- hydroxylated monoclinic-phase ZrO2(-111) at 4.5 bridging OH per nm², reaction O-H* + HfCp(NMe2)3 → O-Hf(C5H5)(NMe2)2* + HNMe2 (first ligand exchange), lateral cell size 1.33 nm²: r2SCAN+rVV10 calculated electronic gap of the thin slab model with its surface states prior to the reaction step 4.43 eV, calculated energy gap of the thin slab including surface states at the reaction's saddle point 2.90 eV
- chlorine-passivated Si0.5Ge0.5(100)-2×1 surface with a single Cl bonded to every dimer atom, etch step (*Si)GeCl3 + *Ge-Cl → *Si + *Ge + GeCl4(g) (GeCl4 leaving, with a neighbour's Cl; once the site has reacted with 2 Cl2), at the Ge that starts bonded to Cl at 2.18, Cl at 2.18, Cl at 2.19, Cl at 2.78 and Si at 2.53 Å, whose 2.53 Å bond breaks, 1.22 nm² cell: HSE06-D3(BJ)//r2SCAN+rVV10 (remark: r2SCAN+rVV10 missed its lab check on desorption; includes the strain of a crowded layer; may include the relief of strain in an etched pit; one random arrangement of the alloy) reaction energy for infinitely separated products -0.34 eV, energy required to desorb the volatile reaction product 0.38 eV
- Si substituting for Al at the coincidence interface of Al3Sc(111) with Si-terminated 3C-SiC(111), energetically preferred site, 1.16 nm² of interface per solute atom, 4:13 surface cells matched at 13.9°, mismatch strain of 4.1% and 4.1% taken up by SiC: r²SCAN (remark: an idealized interface, with no sites tried inside the SiC) r_min(Si–Si) measured from the solute 2.44 Å, solute-to-nearest-Al distance for the Si solute 2.75 Å, solute-to-nearest-Sc distance for the Si solute 2.83 Å, solute-to-nearest-C distance for the Si solute 3.33 Å, Bader charge of the Si solute -1.26 e, magnetic moment of the Si solute (Hirshfeld) 0.00 μ_B
- reaction C2H4* → 2 CH2* on Si-terminated PtSi(011) (axes b < a < c) precovered with 15.8 Si per nm², lateral cell area: 1.58 nm²: harmonic transition-state theory on RPBE//rev-vdW-DF2 (remark: the surface itself rearranges; the layer rearranges into a higher form than its reference, and a lower one may exist; the barrier may be too high, as the path starts above the reactants' lowest state; the search may have missed a lower arrangement of the layer) lg(k_fwd/s⁻¹) at 200 °C -10.4, lg(k_fwd/s⁻¹) at 300 °C -6.1, lg(k_fwd/s⁻¹) at 400 °C -3.1
- individual Mg atom on the (110) surface of Rh: transition-state theory on PBEsol (remark: the same calculation in r2SCAN+rVV10 missed its lab check on barriers; the prefactor is assumed, and may be tenfold off) Γex per path for adatom exchange with a surface atom at 25 °C 0.00050 s⁻¹, Γex per path for adatom exchange with a surface atom at 100 °C 0.73 s⁻¹, Γex per path for adatom exchange with a surface atom at 250 °C 2900 s⁻¹, Γex per path for adatom exchange with a surface atom at 400 °C 290000 s⁻¹
- Ru substituting for W at the (112)[1-10] symmetric tilt grain boundary in C11b WSi2, substituting on the most open W site, one solute atom per 0.82 nm²: r²SCAN (remark: not checked against measurements) segregation energy relative to a substitutional site in bulk WSi2 (negative = favorable segregation) 0.12 eV
- regular Si-N bond near the Si3N4/Si(001) interface, 0.5 Å into the Si from interface 1, total charge 0, reaction: among the atoms of Si-N + HF, a step that breaks F-H and forms Si-F and N-H: r2SCAN+rVV10 (remark: one path at one site in one model; a more direct path may be much lower; not checked against measurements) activation barrier in the forward direction 0.56 eV, reverse energy barrier 0.69 eV
- ruthenium (Fm-3m, cubic), compressed along the [110] axis, cell otherwise free to relax: r²SCAN Young's modulus E in the linear elastic regime 509 GPa
- monoclinic gallium oxide, Li_Ga–Ti_Ga pair, lowest-energy structure taken separately for each charge: r²SCAN (remark: not checked against measurements) relaxation volume at charge -1, Fermi level at the top of the valence band 3.8 Å^3, V_rel (q = -1, EF = CBM) -3.5 Å^3, dE_f/dε_∥ ((001) biaxial strain, tension positive, charge state -1, EF = E_VBM) -56 meV/%, dE^f/dε under [100] uniaxial tension, charge state -1, EF = EV -18 meV/%
- polar orthorhombic (Pca21) HfO2 with Gd on 6.25% of the cation sites and compensating vacancies on 1.56% of the O sites, (001) film at -2% biaxial strain, one quasi-random Hf30Gd2O63 cell, uniform polarization reversal with the polar and spacer layers swapping roles: r2SCAN+rVV10 average displacement of the anions with respect to the cations 0.568 Å, path-averaged Z* per anion -2.02 e
- molybdenum (Im-3m, cubic), Os_Mo: PBEsol on r2SCAN geometries (remark: not checked against measurements) dissolution energy of Os, referenced to bulk Os 0.56 eV
- copper (Fm-3m, cubic), (111) cleavage with Sn replacing Cu atoms at the fracture plane, Sn areal density 18.09 nm⁻², i.e. 1 per 2D primitive cell, uncharged cell, interlayer spacing 2.06 Å at the cut: PBEsol on rescaled r2SCAN geometries (remark: the same calculation in r2SCAN missed its lab check) change in relaxed work of separation per Sn atom (bulk-to-surface segregation energy, negative if embrittling) -0.62 eV, relaxed (W_sep − W_sep,pure)/W_sep,pure -54.8 %